With rev-vdW-DF2, we obtain for HfNI on Hf/N-terminated HfN(100) (remark: the program warned about an electronic state) a minimum bond length from adsorbed-species hafnium to surface nitrogen of 2.09 Å, a shortest hafnium-hafnium bond from adsorbate to surface of 2.98 Å, a minimum bond length from adsorbed-species iodine to surface hafnium of 3.07 Å, a minimum bond length from adsorbed-species nitrogen to surface hafnium of 1.96 Å, an intramolecular Hf–I bond length of the adsorbed species of 2.96 Å and an intramolecular Hf–N bond length of the adsorbed species of 1.91 Å.